DFT results

* monoclinic hafnium oxide (P2₁/c, No. 14), silicon-niobium pair (Si_{Hf}–Nb_{Hf}), total magnetization (μB): 2 for q = -1, 1 for q = -2, metastable minimum for q = -2: HSE06 (remark: the host also self-traps holes; such values missed their lab check) PL FWHM (0 K, hole capture, initial charge -2) 0.49 eV
* monoclinic zirconia, gold replacing zirconium (Au_{Zr}), total magnetization (μB): 1 for q = -2, 0 for q = -3, metastable minimum for q = -3: DD-r²SCAN (remark: the host also self-traps holes; such values missed their lab check) PL FWHM (0 K, hole capture, initial charge -3) 0.51 eV
* 4H-silicon carbide, aluminum replacing carbon (Al_{C}), quasi-cubic (k) C site, total magnetic moment 1 μB for q = +2 and 2 μB for q = +1, metastable configuration for q = +1: HISS (remark: the same atoms are lower as another defect; the spin is unsure; such values missed their lab check) PL band width W(0 K) for electron capture by the +2 state 0.38 eV